DFT (r2SCAN) gives BrClSr (space group R$\bar{3}$m, #166) (ε$_{biax}$ = +0.5% in the (11$\bar{2}$0) plane) an energy relative to the unstrained cell of 0.214 meV/atom and a mean in-plane stress, positive in tension of 0.217 GPa.
PBEsol+D3 predicts that GaN (+1.2% strain applied along the [1$\bar{1}$00] axis) has an energy relative to the unstrained cell of 1.376 meV/atom and a uniaxial stress, positive in tension of 3.310 GPa.
PET-OMAD-S (machine-learned potential) predicts that InIr$_{2}$Y$_{2}$ (space group Immm, #71) (ε$_{biax}$ = +1.5% in the (100) plane) has an energy relative to the unstrained cell of 3.962 meV/atom and a mean in-plane stress, positive in tension of 2.015 GPa.
DFT (r2SCAN) gives TeSeO6 (space group R-3) (+1.2% uniaxial strain along [0001]) an energy relative to the unstrained cell of 1.216 meV/atom and a uniaxial stress, positive in tension of 3.140 GPa.
TPSS predicts that Al$_{2}$Y (space group P6/mmm, #191) (ε$_{biax}$ = +1% in the (0001) plane) (remark: doubtful) has an energy relative to the unstrained cell of 1.973 meV/atom.
revTPSS gives GeSn (space group P3m1, #156) (ε$_{biax}$ = -0.75% in the (11$\bar{2}$0) plane) an energy relative to the unstrained cell of 1.035 meV/atom and a mean in-plane stress, positive in tension of -0.823 GPa.
rVV10 gives BrClN (space group P$\bar{1}$, #2) (+2.4% biaxial (100) strain at constant perpendicular cell length) an energy relative to the unstrained cell of 2.021 meV/atom and a mean in-plane stress, positive in tension of 0.461 GPa.
DFT (r2SCAN) predicts that Ca$_{6}$O$_{2}$Se$_{3}$ (space group C2/m, #12) (+1% biaxial (001) strain at constant perpendicular cell length) has an energy relative to the unstrained cell of 1.854 meV/atom and a mean in-plane stress, positive in tension of 1.278 GPa.
Tersoff (force field) gives wurtzite CSi (+1.5% biaxial (11$\bar{2}$0) strain at constant perpendicular cell length) an energy relative to the unstrained cell of 8.176 meV/atom and a mean in-plane stress, positive in tension of 8.386 GPa.
DFT-PBEsol gives cubic double perovskite AlNbO$_{6}$Sr$_{2}$ (-0.8% strain applied along the [110] axis) an energy relative to the unstrained cell of 0.673 meV/atom and a uniaxial stress, positive in tension of -2.311 GPa.
DFT-PBEsol predicts that AlAs (space group P42/mnm) (-2.4% uniaxial strain along [110]) has an energy relative to the unstrained cell of 2.874 meV/atom and a uniaxial stress, positive in tension of -1.554 GPa.
DFT-PBEsol predicts that Fe3Si (space group Fm-3m) (-2.4% uniaxial strain along [001], other dimensions held) (remark: doubtful) has an energy relative to the unstrained cell of 6.485 meV/atom.
DFT (r2SCAN) gives Ga3AlP2As2 (space group P3m1) (+2.4% uniaxial strain along [1-100]) an energy relative to the unstrained cell of 5.127 meV/atom and a uniaxial stress, positive in tension of 3.175 GPa.
PET-OMAD-S (machine-learned potential) predicts that GeZr (space group Cmcm, #63) (ε$_{biax}$ = +1.5% in the (001) plane) has an energy relative to the unstrained cell of 5.364 meV/atom and a mean in-plane stress, positive in tension of 3.010 GPa.
TM gives PbTe (space group P6$_{3}$/mmc, #194) (ε$_{biax}$ = +2.4% in the (11$\bar{2}$0) plane) an energy relative to the unstrained cell of 7.394 meV/atom and a mean in-plane stress, positive in tension of 1.475 GPa.
GFN1-xTB (tight binding) gives InAl3P2As2 (space group P-4m2) (+2% uniaxial strain along [110], other dimensions held) an energy relative to the unstrained cell of 2.497 meV/atom and a uniaxial stress, positive in tension of 1.749 GPa.